{"formula": "cubic Au", "sg": "Fm3̄m", "case": "interstitial boron (Bᵢ) diffusion", "xc": "r2SCAN+rVV10 + harmonic transition-state theory on rescaled r2SCAN geometries and vibrations", "remark": "the same calculation in r2SCAN missed its lab check on diffusivities", "log10 diffusivity (m²/s, T = 100 °C)": -15.0, "log10 diffusivity (m²/s, T = 400 °C)": -11.0, "log10 diffusivity (m²/s, T = 800 °C)": -9.2, "activation energy for diffusion from the Arrhenius slope at 400 °C [eV]": 0.65, "log10 of the diffusion pre-exponential factor D0 (m²/s) at 400 °C": -6.1}
{"formula": "trigonal W₂C", "sg": "P3̄1m", "case": "interstitial nitrogen (Nᵢ) diffusion, resting configuration: N substituting for C, displaced C atom pushed off its site, minimum-diffusivity direction [001]", "xc": "r2SCAN+rVV10 + harmonic transition-state theory on rescaled r2SCAN geometries and vibrations", "remark": "not checked against measurements; the lowest interstitial has a host atom off its site, which may take a high barrier to reach; in the undisturbed crystal it would dissolve less, bind to vacancies more strongly and perhaps move faster; one saddle of the network is mostly a move of host atoms, with an assumed prefactor; most of the impurity would be trapped at vacancies, so a measured diffusivity would be lower; reaching this path from the most stable site may cost more", "log10 diffusivity (m²/s, T = 100 °C)": -34.6, "log10 diffusivity (m²/s, T = 400 °C)": -22.4, "log10 diffusivity (m²/s, T = 800 °C)": -16.7, "activation energy for diffusion from the Arrhenius slope at 400 °C [eV]": 2.03, "log10 of the diffusion pre-exponential factor D0 (m²/s) at 400 °C": -7.2}
{"formula": "orthorhombic MoN", "sg": "Pnma", "case": "interstitial chlorine (Clᵢ) diffusion, parallel to [010], the direction of highest diffusivity, at equilibrium Cl replaces one N and pushes it off its site", "xc": "PBEsol + harmonic transition-state theory on rescaled r2SCAN geometries and vibrations", "remark": "not checked against measurements; the small cell strains the interstitial, raising its energy; the small cell strains the saddle, raising its energy; an unconverged hop may be higher; a lower path may have been missed; most of the impurity would be trapped at vacancies, so a measured diffusivity would be lower", "log10 diffusivity (m²/s, T = 100 °C)": -76.9, "log10 diffusivity (m²/s, T = 400 °C)": -45.7, "log10 diffusivity (m²/s, T = 800 °C)": -31.2, "activation energy for diffusion from the Arrhenius slope at 400 °C [eV]": 5.19, "log10 of the diffusion pre-exponential factor D0 (m²/s) at 400 °C": -6.8}
{"formula": "Ti5Si3", "sg": "P63/mcm", "case": "F migration by the interstitial mechanism, in the slowest direction, within the (001) plane", "xc": "RPBE + harmonic transition-state theory on rescaled r2SCAN geometries and vibrations", "remark": "not checked against measurements", "log10 diffusivity (m²/s, T = 100 °C)": -60.3, "log10 diffusivity (m²/s, T = 400 °C)": -35.9, "log10 diffusivity (m²/s, T = 800 °C)": -24.6, "activation energy for diffusion from the Arrhenius slope at 400 °C [eV]": 4.05, "log10 of the diffusion pre-exponential factor D0 (m²/s) at 400 °C": -5.6}
{"formula": "hexagonal Ti₂AlC", "sg": "P6₃/mmc", "case": "interstitial chlorine (Clᵢ) diffusion, fast-diffusion direction, parallel to the (001) plane", "xc": "r2SCAN+rVV10 + harmonic transition-state theory on rescaled r2SCAN geometries and vibrations", "remark": "not checked against measurements; one saddle of the network is mostly a move of host atoms, with an assumed prefactor; a lower path may have been missed; most of the impurity would be trapped at vacancies, so a measured diffusivity would be lower", "log10 diffusivity (m²/s, T = 100 °C)": -21.2, "log10 diffusivity (m²/s, T = 400 °C)": -14.2, "log10 diffusivity (m²/s, T = 800 °C)": -11.0, "activation energy for diffusion from the Arrhenius slope at 400 °C [eV]": 1.16, "log10 of the diffusion pre-exponential factor D0 (m²/s) at 400 °C": -5.5}
{"formula": "cubic CoSi", "sg": "P2₁3", "case": "interstitial bromine (Brᵢ) diffusion, via a kick-out step in which Br replaces a lattice Co atom", "xc": "r2SCAN + harmonic transition-state theory", "remark": "not checked against measurements; the small cell strains the interstitial, raising its energy; the small cell strains the saddle, raising its energy; one saddle of the network is mostly a move of host atoms, with an assumed prefactor; an unconverged hop may be higher; most of the impurity would be trapped at vacancies, so a measured diffusivity would be lower", "log10 diffusivity (m²/s, T = 100 °C)": -20.9, "log10 diffusivity (m²/s, T = 400 °C)": -14.9, "log10 diffusivity (m²/s, T = 800 °C)": -12.1, "activation energy for diffusion from the Arrhenius slope at 400 °C [eV]": 0.99, "log10 of the diffusion pre-exponential factor D0 (m²/s) at 400 °C": -7.5}
{"formula": "an extra N atom in amorphous W64B20N16", "case": "mean over cells, no tunneling", "xc": "r2SCAN + harmonic transition-state theory", "remark": "not checked against measurements; a site's energy may be too low, if the glass itself settled; a most stable site has a host atom moved to another place, and a lower one may have been missed; a cell of the glass isn't fully settled; the settled glass's own saddles weren't calculated, which makes the barrier unsure; exchange with the host's own atoms wasn't searched, and may be easier; for H in metallic glasses such barriers are mostly above the measured ones; a learned potential made the glass; may be off by several orders of magnitude", "log₁₀[D(25 °C)/(m²/s)]": -48.4, "log₁₀[D(100 °C)/(m²/s)]": -40.0, "log₁₀[D(400 °C)/(m²/s)]": -25.2}
{"formula": "orthorhombic TiSi₂", "sg": "Cmcm", "case": "interstitial helium (Heᵢ) diffusion, slowest direction, parallel to [010]", "xc": "r2SCAN+rVV10 + harmonic transition-state theory on rescaled r2SCAN geometries and vibrations", "remark": "not checked against measurements; the barrier within one plane is at rougher settings; most of the impurity would be trapped at vacancies, so a measured diffusivity would be lower; reaching this path from the most stable site may cost more", "log10 diffusivity (m²/s, T = 100 °C)": -27.3, "log10 diffusivity (m²/s, T = 400 °C)": -17.0, "log10 diffusivity (m²/s, T = 800 °C)": -12.3, "activation energy for diffusion from the Arrhenius slope at 400 °C [eV]": 1.71, "log10 of the diffusion pre-exponential factor D0 (m²/s) at 400 °C": -4.2}
{"formula": "hexagonal Co", "sg": "P6₃/mmc", "case": "interstitial helium (Heᵢ) diffusion, ferromagnetic, in the slowest direction, within the (001) plane", "xc": "RPBE + harmonic transition-state theory", "remark": "not checked against measurements; rough, as the barrier is comparable to kT; most of the impurity would be trapped at vacancies, so a measured diffusivity would be lower", "log10 diffusivity (m²/s, T = 100 °C)": -8.5, "log10 diffusivity (m²/s, T = 400 °C)": -7.7, "log10 diffusivity (m²/s, T = 800 °C)": -7.4, "activation energy for diffusion from the Arrhenius slope at 400 °C [eV]": 0.13, "log10 of the diffusion pre-exponential factor D0 (m²/s) at 400 °C": -6.8}
{"formula": "hexagonal TaB₂", "sg": "P6/mmm", "case": "interstitial carbon (Cᵢ) diffusion, fast-diffusion direction, parallel to the (001) plane", "xc": "PBEsol + harmonic transition-state theory on rescaled r2SCAN geometries and vibrations", "remark": "not checked against measurements; the real crystal is probably full of vacancies, unlike this ideal one; most of the impurity would be trapped at vacancies, so a measured diffusivity would be lower", "log10 diffusivity (m²/s, T = 100 °C)": -15.9, "log10 diffusivity (m²/s, T = 400 °C)": -11.5, "log10 diffusivity (m²/s, T = 800 °C)": -9.5, "activation energy for diffusion from the Arrhenius slope at 400 °C [eV]": 0.73, "log10 of the diffusion pre-exponential factor D0 (m²/s) at 400 °C": -6.0}
{"formula": "trigonal Ni₂Al₃", "sg": "P3̄m1", "case": "interstitial sulfur (Sᵢ) diffusion, kick-out configuration with S in place of Ni at the energy minimum, transport in the fastest direction, lying within the (001) plane", "xc": "r2SCAN + harmonic transition-state theory", "remark": "not checked against measurements; the lowest interstitial has a host atom off its site, which may take a high barrier to reach; in the undisturbed crystal it would dissolve less, bind to vacancies more strongly and perhaps move faster; one saddle of the network is mostly a move of host atoms, with an assumed prefactor; reaching this path from the most stable site may cost more", "log10 diffusivity (m²/s, T = 100 °C)": -17.3, "log10 diffusivity (m²/s, T = 400 °C)": -12.6, "log10 diffusivity (m²/s, T = 800 °C)": -10.5, "activation energy for diffusion from the Arrhenius slope at 400 °C [eV]": 0.77, "log10 of the diffusion pre-exponential factor D0 (m²/s) at 400 °C": -6.8}
{"formula": "cubic ScAl", "sg": "Pm3̄m", "case": "interstitial argon (Arᵢ) diffusion", "xc": "r2SCAN+rVV10 + harmonic transition-state theory on rescaled r2SCAN geometries and vibrations", "remark": "not checked against measurements; the whole cell distorts at a saddle, so it may depend much on the cell's size; most of the impurity would be trapped at vacancies, so a measured diffusivity would be lower", "log10 diffusivity (m²/s, T = 100 °C)": -16.2, "log10 diffusivity (m²/s, T = 400 °C)": -11.7, "log10 diffusivity (m²/s, T = 800 °C)": -9.6, "activation energy for diffusion from the Arrhenius slope at 400 °C [eV]": 0.76, "log10 of the diffusion pre-exponential factor D0 (m²/s) at 400 °C": -6.0}